Calculated properties

| crystal | symmetry | case | functional | result |
|---|---|---|---|---|
| LaPdCu (0001) | P-62m, #189 | - | RPA, on RPBE's structures | adsorption energy of H in the RPA -0.86 eV; adsorption energy of CO in the RPA -1.59 eV; adsorption energy of H less that of CO in the RPA 0.74 eV |
| Nb₂RuIr₃ (131) | Cmmm, #65 | sites: 1 | RPA, on RPBE's structures | adsorption energy of H in the RPA -0.82 eV; adsorption energy of N in the RPA -1.29 eV; adsorption energy of H less that of N in the RPA 0.47 eV |
| Sm₃Ru₂Ge₄ (001) | C2/m, #12 | - | RPA, on RPBE's structures | adsorption energy of H in the RPA -0.64 eV |
| LaPd₁₂ (110) | I4/mmm, #139 | - | RPA, on RPBE's structures | adsorption energy of H in the RPA -0.51 eV; adsorption energy of CO in the RPA -1.42 eV; adsorption energy of H less that of CO in the RPA 0.91 eV |
| Sc2Ta2C3 | C2/m | (31-1) surface, sites: 1 | RPA, on RPBE's structures | adsorption energy of H in the RPA -0.89 eV; adsorption energy of N in the RPA -2.92 eV; adsorption energy of H less that of N in the RPA 2.03 eV |
| ZrRhCu₂ (112) | I4/mmm, #139 | - | RPA, on RPBE's structures | adsorption energy of H in the RPA -0.60 eV |
| tetragonal MoB (001) | - | sites: 1 | RPA, on RPBE's structures | adsorption energy of H in the RPA -0.16 eV; adsorption energy of OH in the RPA -0.51 eV; adsorption energy of H less that of OH in the RPA 0.35 eV |
| ZrMoN (001) | P4/nmm, #129 | sites: 1 | RPA, on RPBE's structures | adsorption energy of H in the RPA 0.61 eV; adsorption energy of OH in the RPA -0.62 eV; adsorption energy of H less that of OH in the RPA 1.23 eV |
| half-Heusler MgCuSb (110) | - | sites: 1 | RPA, on RPBE's structures | adsorption energy of H in the RPA -0.23 eV |
| CaRh₃Ga₂ (10-10) | P6/mmm, #191 | - | RPA, on RPBE's structures | adsorption energy of H in the RPA -0.85 eV |
| BaNi₂Ge₂ (001) | I4/mmm, #139 | sites: 1 | RPA, on RPBE's structures | adsorption energy of H in the RPA -0.01 eV; adsorption energy of S in the RPA -1.88 eV; adsorption energy of H less that of S in the RPA 1.87 eV |
| Ti₂Pd₉Pb (001) | P4/mmm, #123 | - | RPA, on RPBE's structures | adsorption energy of H in the RPA -0.49 eV |
| Mg₂Zr (001) | C2/m, #12 | sites: 1 | RPA, on RPBE's structures | adsorption energy of H in the RPA -0.55 eV |
| Ni5Pt2 | C2/m | (31-1) surface, sites: 1 | RPA, on RPBE's structures | adsorption energy of H in the RPA -0.38 eV |
| HfZr3N4 | Cmmm | (201) surface, sites: 1 | RPA, on RPBE's structures | adsorption energy of H in the RPA -0.29 eV; adsorption energy of Cl in the RPA -2.39 eV; adsorption energy of H less that of Cl in the RPA 2.10 eV |
| YPt₅As (001) | P4/mmm, #123 | - | RPA, on RPBE's structures | adsorption energy of H in the RPA -0.36 eV; adsorption energy of CO in the RPA -0.95 eV; adsorption energy of H less that of CO in the RPA 0.59 eV |
| L12 Ni₃Ga (111) | - | sites: 1 | RPA, on RPBE's structures | adsorption energy of H in the RPA -0.58 eV |
| Ca₂Pt₂Ag (112) | Immm, #71 | - | RPA, on RPBE's structures | adsorption energy of H in the RPA -0.58 eV |
| rock-salt NbC (100) | Fm-3m, #225 | sites: 1 | RPA, on RPBE's structures | adsorption energy of H in the RPA 0.54 eV; adsorption energy of OH in the RPA -0.47 eV; adsorption energy of H less that of OH in the RPA 1.01 eV |
| rock-salt ScBi (100) | Fm-3m, #225 | sites: 1 | RPA, on RPBE's structures | adsorption energy of H in the RPA 0.69 eV; adsorption energy of S in the RPA -1.09 eV; adsorption energy of H less that of S in the RPA 1.78 eV |
| full-Heusler Ru₂TiSi (110) | - | - | RPA, on RPBE's structures | adsorption energy of H in the RPA -0.80 eV |
| DyPd5Ge | P4/mmm | (001) surface | RPA, on RPBE's structures | adsorption energy of H in the RPA -0.41 eV; adsorption energy of CO in the RPA -0.87 eV; adsorption energy of H less that of CO in the RPA 0.46 eV |
| TaMnPt₂ (001) | P4/mmm, #123 | sites: 1 | RPA, on RPBE's structures | adsorption energy of H in the RPA 0.04 eV |
| Ni2PtGa | P4/mmm | (111) surface | RPA, on RPBE's structures | adsorption energy of H in the RPA -0.54 eV |
| Zr₂SiAsPo₂ (001) | P-4m2, #115 | sites: 1 | RPA, on RPBE's structures | adsorption energy of H in the RPA 0.61 eV |
| SrRh₃Ga₂ (11-21) | P6/mmm, #191 | - | RPA, on RPBE's structures | adsorption energy of H in the RPA -0.67 eV |
| ZrTaCN (001) | P4/mmm, #123 | sites: 1 | RPA, on RPBE's structures | adsorption energy of H in the RPA -0.10 eV |
| Cu₂CdSiSeS₃ (010) | Cm, #8 | sites: 1 | RPA, on RPBE's structures | adsorption energy of H in the RPA 0.94 eV |
| orthorhombic PtGe (011) | - | - | RPA, on RPBE's structures | adsorption energy of H in the RPA -0.22 eV |
| BaPt₂Al (100) | Pmmn, #59 | - | RPA, on RPBE's structures | adsorption energy of H in the RPA -0.52 eV; adsorption energy of CO in the RPA -1.28 eV; adsorption energy of H less that of CO in the RPA 0.76 eV |
| Ti₄CuN₂ (001) | Cmcm, #63 | sites: 1 | RPA, on RPBE's structures | adsorption energy of H in the RPA -1.33 eV |
| Pd₄AgAl (001) | C2/m, #12 | - | RPA, on RPBE's structures | adsorption energy of H in the RPA -0.32 eV; adsorption energy of CO in the RPA -1.07 eV; adsorption energy of H less that of CO in the RPA 0.76 eV |